First-principles data

| Compound | Symmetry | System | Theory | Remark | Result |
|---|---|---|---|---|---|
| Nb2GaP | R-3m | - | r²SCAN+SOC | - | DOS near E_F (about ±0.2 eV) 0.563 states/eV per atom; average Fermi velocity 4.308 10⁵ m/s |
| W4NbC5 | Amm2 | - | r²SCAN | - | DOS near E_F (about ±0.2 eV) 0.325 states/eV per atom |
| CdAgCu | I4mm | - | GGA-PBEsol | - | DOS near E_F (about ±0.2 eV) 0.270 states/eV per atom; average Fermi velocity 12.44 10⁵ m/s; G_Hill 27.21 GPa; Young's modulus (Voigt–Reuss–Hill average) 75.54 GPa; elastic stiffness coefficient c11 119.5 GPa; elastic stiffness coefficient c12 108.8 GPa |
| CrGe | P2_13 | - | LDA | - | DOS near E_F (about ±0.2 eV) 0.961 states/eV per atom; spin polarization near the Fermi level 26.75 %; maximum local spin moment 0.768 Bohr magnetons |
| LaPdIrGe2 | I-4m2 | - | LAK | - | DOS near E_F (about ±0.2 eV) 0.736 states/eV per atom |
| NiAs-type SnCu | P6_3/mmc | - | HISS | - | DOS near E_F (about ±0.2 eV) 0.249 states/eV per atom; average Fermi velocity 14.10 10⁵ m/s |
| orthorhombic PtSi | Pnma | +6.75% shear strain between [010] and [100] | GGA-PBEsol | - | DOS near E_F (about ±0.2 eV) 0.246 states/eV per atom; E_strained − E_unstrained 12.56 meV per atom; shear component of the stress tensor 3.808 GPa |
| Ti2Mo2C3 | I4/mmm | - | LAK | - | DOS near E_F (about ±0.2 eV) 0.515 states/eV per atom |
| CsCl-type ScZn | - | - | LDA | - | DOS near E_F (about ±0.2 eV) 1.002 states/eV per atom; average Fermi velocity 3.173 10⁵ m/s; G_Hill 49.05 GPa; Young's modulus (Voigt–Reuss–Hill average) 124.9 GPa; elastic stiffness coefficient c11 125.6 GPa; elastic stiffness coefficient c12 75.03 GPa |
| RhB | Immm | - | HISS | - | DOS near E_F (about ±0.2 eV) 0.295 states/eV per atom; average Fermi velocity 4.659 10⁵ m/s |
| Hf3NbRh2 | P4/mmm | - | rev-vdW-DF2 | - | DOS near E_F (about ±0.2 eV) 0.728 states/eV per atom |
| PtCu3 | R-3m | on the lattice of PtNi3 | SOGGA | - | DOS near E_F (about ±0.2 eV) 0.322 states/eV per atom; average Fermi velocity 8.828 10⁵ m/s |
| MoRu2Cu | P4/mmm | - | GGA-PBEsol | - | DOS near E_F (about ±0.2 eV) 0.706 states/eV per atom; average Fermi velocity 3.318 10⁵ m/s; G_Hill 78.05 GPa; Young's modulus (Voigt–Reuss–Hill average) 214.0 GPa; direction-averaged ω_p 4.353 eV; unscreened plasma energy in the basal plane 4.815 eV |
| V5Pd | Cmmm | - | r²SCAN | - | DOS near E_F (about ±0.2 eV) 0.857 states/eV per atom; direction-averaged ω_p 4.387 eV; directionally averaged resistivity–mean free path product 9.567 10⁻¹⁶ Ω m² |
| SrCuGa3 | I4mm | - | rSCAN | doubtful: the cell isn't fully relaxed | DOS near E_F (about ±0.2 eV) 0.327 states/eV per atom |
| TiVSi | P4/nmm | +2% uniaxial strain along [100], other dimensions held | HSEsol | - | DOS near E_F (about ±0.2 eV) 0.418 states/eV per atom; E_strained − E_unstrained 3.228 meV per atom; axial stress under uniaxial loading (tensile positive) 3.674 GPa |
| SrMgAgAl2 | Imm2 | on the lattice of SrMgInAl2 | HISS | - | DOS near E_F (about ±0.2 eV) 0.413 states/eV per atom |
| Sr3Ga4 | Immm | - | HSE | - | DOS near E_F (about ±0.2 eV) 0.465 states/eV per atom; G_Hill 22.49 GPa; Young's modulus (Voigt–Reuss–Hill average) 55.24 GPa; polycrystalline Poisson's ratio ν (Hill average) 0.228; longitudinal sound velocity v_l (polycrystalline) 3.820 km/s; polycrystalline transverse sound velocity 2.267 km/s |
| Ge3C | P3m1 | -1.6% biaxial strain in the (10-10) plane | LDA | - | DOS near E_F (about ±0.2 eV) 0.211 states/eV per atom; average Fermi velocity 4.440 10⁵ m/s; E_strained − E_unstrained 5.690 meV per atom; avg. in-plane stress (+ = tension) -3.407 GPa |
| SrMo2Si2C | P4/mmm | - | vdW-DF3-opt1 | - | DOS near E_F (about ±0.2 eV) 0.484 states/eV per atom |
| V4Nb | R-3m | - | LDA | - | DOS near E_F (about ±0.2 eV) 1.722 states/eV per atom |
| Hf2RuRh | Fm-3m | - | WC+SOC | - | DOS near E_F (about ±0.2 eV) 0.802 states/eV per atom; average Fermi velocity 3.851 10⁵ m/s |
| Y4Ru3Pd | P4/mmm | - | r²SCAN+SOC | - | DOS near E_F (about ±0.2 eV) 0.500 states/eV per atom |
| Sr2RhGaN | P4/mmm | - | LDA | - | DOS near E_F (about ±0.2 eV) 0.555 states/eV per atom |
| PdCu4Bi | F-43m | on the lattice of PdCu4Sb | r²SCAN-L | - | DOS near E_F (about ±0.2 eV) 0.390 states/eV per atom |
| MgHg2SSe2 | P3m1 | - | BLYP | - | DOS near E_F (about ±0.2 eV) 0.504 states/eV per atom |
| β-Sn | - | +1% uniaxial strain along [001] | r²SCAN | - | DOS near E_F (about ±0.2 eV) 0.444 states/eV per atom; average Fermi velocity 13.06 10⁵ m/s; E_strained − E_unstrained 0.325 meV per atom; axial stress under uniaxial loading (tensile positive) 0.678 GPa |
| Al3Ni2 | Immm | -1% biaxial strain in the (100) plane | GGA-PBEsol | - | DOS near E_F (about ±0.2 eV) 0.421 states/eV per atom; E_strained − E_unstrained 1.957 meV per atom; avg. in-plane stress (+ = tension) -2.517 GPa |
| FeCu4S4 | I-42m | at 1.5 GPa | r²SCAN+rVV10 | - | DOS near E_F (about ±0.2 eV) 0.304 states/eV per atom; spin polarization near the Fermi level 94.15 %; maximum local spin moment 3.234 Bohr magnetons |
| TaPd2Ni | P4/mmm | -2.4% biaxial strain in the (001) plane | r²SCAN+rVV10 | - | DOS near E_F (about ±0.2 eV) 1.218 states/eV per atom; average Fermi velocity 2.039 10⁵ m/s; spin polarization near the Fermi level 45.61 %; maximum local spin moment 0.289 Bohr magnetons; E_strained − E_unstrained 18.59 meV per atom; avg. in-plane stress (+ = tension) -9.016 GPa |
| AlPt2Zn2Ga2 | R-3m | on the lattice of MgPt2Zn2Ga2 | LDA | - | DOS near E_F (about ±0.2 eV) 0.336 states/eV per atom |
| CdAg6Al | P4/mmm | - | GGA-PBEsol | - | DOS near E_F (about ±0.2 eV) 0.278 states/eV per atom; G_Hill 31.10 GPa; Young's modulus (Voigt–Reuss–Hill average) 85.49 GPa; elastic stiffness coefficient c11 160.2 GPa; elastic stiffness coefficient c12 74.93 GPa; elastic stiffness coefficient c13 104.4 GPa |